DFT results

According to PET-MAD-S 1.6 (machine-learned potential), Fe2S3 (space group R-3c) (+3% uniaxial strain along [0001]) has an energy relative to the unstrained cell of 3.590 meV/atom and a uniaxial stress, positive in tension of 2.733 GPa.

According to CHGNet 0.3.0 (machine-learned potential), orthorhombic Ca1 O3 Ru1 (space group Pnma, orthorhombic) (uniaxial strain ∥ [100]: -0.8%) has an energy relative to the unstrained cell of 0.239 meV/atom and a uniaxial stress, positive in tension of -0.807 GPa.

According to LDA, B2NP (space group R3m) (+1% biaxial strain in the (0001) plane) has an energy relative to the unstrained cell of 2.765 meV/atom and a mean in-plane stress, positive in tension of 5.280 GPa.

According to MACE-MPA-0 (machine-learned potential), trigonal Co3 Cu1 Ni4 (space group P3m1, trigonal) (-3% (10-10) biaxial strain) has an energy relative to the unstrained cell of 23.25 meV/atom and a mean in-plane stress, positive in tension of -11.87 GPa.

According to PET-OMAD-S (machine-learned potential), Y2ScInN4 (space group Cm) (-1% biaxial strain in the (001) plane) has an energy relative to the unstrained cell of 2.841 meV/atom and a mean in-plane stress, positive in tension of -3.521 GPa.

At the SevenNet-0 (machine-learned potential) level, tetragonal Gd2 Ge2 Mg1 (space group P4/mbm, tetragonal) (-0.5% (100) biaxial strain) shows an energy relative to the unstrained cell of 0.336 meV/atom and a mean in-plane stress, positive in tension of -0.460 GPa.

According to LDA, monoclinic Al2 N4 Sc1 Y1 (space group P2/m, monoclinic) ((001)-plane biaxial strain: -1.5%, cell clamped out of plane) has an energy relative to the unstrained cell of 8.888 meV/atom and a mean in-plane stress, positive in tension of -9.239 GPa.

According to rigid-ion Morse (force field), Ba2SnTiO6 (space group Fm-3m) (+2% biaxial strain in the (001) plane, other dimensions held) has an energy relative to the unstrained cell of 11.13 meV/atom and a mean in-plane stress, positive in tension of 6.289 GPa.

According to PET-OMAD-S+D3(BJ) (machine-learned potential), Mg4H2O5 (space group P-3m1) (+1% uniaxial strain along [1-100]) has an energy relative to the unstrained cell of 0.672 meV/atom and a uniaxial stress, positive in tension of 2.552 GPa.

According to PBE, monoclinic Pb4 Se1 Te5 Zn2 (space group Pm, monoclinic) (uniaxial strain ∥ [100]: +0.5%) has an energy relative to the unstrained cell of 0.001 meV/atom and a uniaxial stress, positive in tension of 0.029 GPa.

At the GFN1-xTB (tight binding) level, orthorhombic Ge1 Si1 Sn2 (space group Pmm2, orthorhombic) ((001)-plane biaxial strain: +2%, cell clamped out of plane) shows an energy relative to the unstrained cell of 10.02 meV/atom and a mean in-plane stress, positive in tension of 2.776 GPa.

At the WC level, monoclinic C1 Na1 O2 (space group P2₁/c, monoclinic) (uniaxial strain ∥ [010]: +1%) shows an energy relative to the unstrained cell of 0.295 meV/atom and a uniaxial stress, positive in tension of 0.785 GPa.

At the PBEsol level, triclinic Ge1 N16 Si11 (space group P1, triclinic) (uniaxial strain ∥ [001]: -2%) shows an energy relative to the unstrained cell of 4.441 meV/atom and a uniaxial stress, positive in tension of -6.501 GPa.

At the r²SCAN level, rhombohedral La4 O12 Si2 Zr1 (space group R-3, rhombohedral) (-0.8% (0001) biaxial strain) shows an energy relative to the unstrained cell of 1.884 meV/atom and a mean in-plane stress, positive in tension of -2.940 GPa.

At the non-SCC DFTB (tight binding) level, triclinic O2 Si1 (space group P1, triclinic) (-3.6% (001) biaxial strain) shows an energy relative to the unstrained cell of 7.209 meV/atom and a mean in-plane stress, positive in tension of -2.071 GPa.

According to SevenNet-0 (machine-learned potential), monoclinic Al1 Cu2 In1 O4 (space group C2/m, monoclinic) (under +4.5% shear between [001] and [010]) has an energy relative to the unstrained cell of 4.771 meV/atom and a shear stress of 2.779 GPa.